Simulation summary

Pd2AsO4 [No. 2] was studied in r²SCAN, where its elastic tensor component C44 equals 35.9 GPa, its elastic tensor component C55 equals 46.7 GPa, its elastic tensor component C66 equals 28.8 GPa, its elastic tensor component C14 equals 9.7 GPa, its elastic tensor component C15 equals -6.3 GPa and its elastic tensor component C16 equals 0.4 GPa.

Within r²SCAN, GdRuO4 [No. 15] is found to have an elastic tensor component C11 of 302 GPa, an elastic tensor component C12 of 83.7 GPa, an elastic tensor component C13 of 128 GPa, an elastic tensor component C22 of 220 GPa, an elastic tensor component C23 of 123 GPa and an elastic tensor component C33 of 319 GPa.

Ba3Ag3In8 [No. 71] was studied in r²SCAN, where its elastic tensor component C44 equals 30.0 GPa, its elastic tensor component C55 equals 18.7 GPa and its elastic tensor component C66 equals 33.7 GPa.

Within r²SCAN, La3MgZn4 [No. 166] is found to have an elastic tensor component C11 of 84.3 GPa, an elastic tensor component C12 of 37.4 GPa, an elastic tensor component C13 of 31.4 GPa, an elastic tensor component C33 of 72.2 GPa, an elastic tensor component C44 of 19.9 GPa and an elastic tensor component C14 of -3.8 GPa.

C20H28Ag2N4O10S2 [No. 2] was studied in r²SCAN+rVV10, where its elastic tensor component C24 equals 3.3 GPa, its elastic tensor component C25 equals 2.2 GPa, its elastic tensor component C26 equals -3.7 GPa, its elastic tensor component C34 equals -1.1 GPa, its elastic tensor component C35 equals 2.0 GPa and its elastic tensor component C36 equals -1.9 GPa.

Within r²SCAN, La11Ni4Ge6 [No. 12] is found to have an elastic tensor component C11 of 84.2 GPa, an elastic tensor component C12 of 43.5 GPa, an elastic tensor component C13 of 38.4 GPa, an elastic tensor component C22 of 103 GPa, an elastic tensor component C23 of 45.5 GPa and an elastic tensor component C33 of 92.9 GPa.

thallous perchlorate [No. 62] was studied in r²SCAN, where its elastic tensor component C44 equals 3.7 GPa, its elastic tensor component C55 equals 6.7 GPa and its elastic tensor component C66 equals 9.7 GPa.

FePt6Cu5 [Immm] was studied in r²SCAN, where its elastic tensor component C11 equals 293 GPa, its elastic tensor component C12 equals 189 GPa, its elastic tensor component C13 equals 184 GPa, its elastic tensor component C22 equals 242 GPa, its elastic tensor component C23 equals 187 GPa and its elastic tensor component C33 equals 298 GPa.

VPd3Pt3 [P63/m] was studied in r²SCAN, where its elastic tensor component C11 equals 339 GPa, its elastic tensor component C12 equals 180 GPa, its elastic tensor component C13 equals 172 GPa, its elastic tensor component C33 equals 369 GPa and its elastic tensor component C44 equals 53.9 GPa.

SnIrSe [No. 14] was studied in r²SCAN, where its elastic tensor component C44 equals 74.6 GPa, its elastic tensor component C55 equals 70.0 GPa, its elastic tensor component C66 equals 94.9 GPa, its elastic tensor component C15 equals 20.9 GPa, its elastic tensor component C25 equals -17.9 GPa and its elastic tensor component C35 equals -5.0 GPa.

Within r²SCAN, CaPd5In2 [No. 139] is found to have an elastic tensor component C11 of 163 GPa, an elastic tensor component C12 of 65.6 GPa, an elastic tensor component C13 of 107 GPa, an elastic tensor component C33 of 131 GPa, an elastic tensor component C44 of 59.6 GPa and an elastic tensor component C66 of 29.2 GPa.

Cu4Zn5Ga [No. 12] was studied in r²SCAN, where its elastic tensor component C46 equals 11.6 GPa.

Within r²SCAN, Zr4BiSbP2 [No. 187] is found to have an elastic tensor component C11 of 180 GPa, an elastic tensor component C12 of 72.5 GPa, an elastic tensor component C13 of 87.6 GPa, an elastic tensor component C33 of 198 GPa and an elastic tensor component C44 of 106 GPa.

Within r²SCAN+rVV10, CrSnS3 [No. 11] is found to have an elastic tensor component C44 of 10.3 GPa, an elastic tensor component C55 of 16.0 GPa, an elastic tensor component C66 of 46.1 GPa, an elastic tensor component C15 of 0.8 GPa, an elastic tensor component C25 of -0.5 GPa and an elastic tensor component C35 of -0.2 GPa.

Within r²SCAN, Sc3FeAl3Ge2 [No. 189] is found to have an elastic tensor component C11 of 198 GPa, an elastic tensor component C12 of 43.8 GPa, an elastic tensor component C13 of 60.3 GPa, an elastic tensor component C33 of 202 GPa and an elastic tensor component C44 of 101 GPa.

Within r²SCAN, Ca3CuIrO6 [No. 15] is found to have an elastic tensor component C44 of 50.1 GPa, an elastic tensor component C55 of 67.0 GPa, an elastic tensor component C66 of 54.1 GPa, an elastic tensor component C15 of 13.8 GPa, an elastic tensor component C25 of -2.9 GPa and an elastic tensor component C35 of -6.7 GPa.

Within r²SCAN+U, MnInCr2O6 [P1] is found to have an elastic tensor component C44 of 94.6 GPa, an elastic tensor component C55 of 114 GPa, an elastic tensor component C66 of 91.4 GPa, an elastic tensor component C14 of -18.8 GPa, an elastic tensor component C15 of -3.0 GPa and an elastic tensor component C16 of 14.3 GPa.

Within r²SCAN, BaSr3Ga [No. 12] is found to have an elastic tensor component C11 of 21.4 GPa, an elastic tensor component C12 of 12.2 GPa, an elastic tensor component C13 of 10.7 GPa, an elastic tensor component C22 of 22.8 GPa, an elastic tensor component C23 of 15.7 GPa and an elastic tensor component C33 of 21.0 GPa.

LaScGa4 [No. 191] was studied in r²SCAN, where its elastic tensor component C11 equals 150 GPa, its elastic tensor component C12 equals 36.7 GPa, its elastic tensor component C13 equals 68.7 GPa, its elastic tensor component C33 equals 73.9 GPa and its elastic tensor component C44 equals 70.4 GPa.

La3Zn4Al4 [No. 71] was studied in r²SCAN, where its elastic tensor component C11 equals 91.1 GPa, its elastic tensor component C12 equals 41.5 GPa, its elastic tensor component C13 equals 57.2 GPa, its elastic tensor component C22 equals 134 GPa, its elastic tensor component C23 equals 40.0 GPa and its elastic tensor component C33 equals 124 GPa.

calciotantite (CaTa4O11) was studied in r²SCAN, where its elastic tensor component C11 equals 242 GPa, its elastic tensor component C12 equals 196 GPa, its elastic tensor component C13 equals 111 GPa, its elastic tensor component C33 equals 385 GPa and its elastic tensor component C44 equals 90.9 GPa.

NbNi2Te2Se [No. 11] was studied in r²SCAN+rVV10, where its elastic tensor component C46 equals 11.2 GPa.

La5Cu5O13 [No. 83] was studied in r²SCAN, where its elastic tensor component C16 equals -12.6 GPa.

BaIrPdAs2 [No. 119] was studied in r²SCAN (remark: elastically unstable), where its elastic tensor component C11 equals 124 GPa, its elastic tensor component C12 equals 34.2 GPa, its elastic tensor component C13 equals 60.6 GPa, its elastic tensor component C33 equals 91.4 GPa, its elastic tensor component C44 equals 22.3 GPa and its elastic tensor component C66 equals -17.0 GPa.

PdIrO4 [No. 10] was studied in r²SCAN, where its elastic tensor component C44 equals 105 GPa, its elastic tensor component C55 equals 193 GPa, its elastic tensor component C66 equals 84.9 GPa, its elastic tensor component C15 equals 1.9 GPa, its elastic tensor component C25 equals -32.1 GPa and its elastic tensor component C35 equals -1.9 GPa.

GdY3(PO4)4 [No. 8] was studied in r²SCAN, where its elastic tensor component C11 equals 279 GPa, its elastic tensor component C12 equals 60.2 GPa, its elastic tensor component C13 equals 136 GPa, its elastic tensor component C22 equals 273 GPa, its elastic tensor component C23 equals 69.6 GPa and its elastic tensor component C33 equals 293 GPa.

Within r²SCAN, TiCuGe [No. 62] is found to have an elastic tensor component C44 of 89.0 GPa, an elastic tensor component C55 of 53.4 GPa and an elastic tensor component C66 of 82.3 GPa.

Ba7PdAu4 [No. 8] was studied in r²SCAN, where its elastic tensor component C46 equals 0.5 GPa.

Within r²SCAN+U, Sr2NiRhO6 [P21/c] is found to have an elastic tensor component C46 of -3.1 GPa.

Within r²SCAN, RbSbBrF3 [No. 2] is found to have an elastic tensor component C11 of 29.2 GPa, an elastic tensor component C12 of 11.5 GPa, an elastic tensor component C13 of 11.8 GPa, an elastic tensor component C22 of 25.7 GPa, an elastic tensor component C23 of 12.9 GPa and an elastic tensor component C33 of 33.1 GPa.

KC2O2N5 [No. 2] was studied in r²SCAN, where its elastic tensor component C24 equals -8.7 GPa, its elastic tensor component C25 equals 0.1 GPa, its elastic tensor component C26 equals -4.6 GPa, its elastic tensor component C34 equals -0.6 GPa, its elastic tensor component C35 equals -7.9 GPa and its elastic tensor component C36 equals 1.6 GPa.

Sc4NTe3 [No. 65] was studied in r²SCAN, where its elastic tensor component C44 equals 51.4 GPa, its elastic tensor component C55 equals 62.6 GPa and its elastic tensor component C66 equals 46.1 GPa.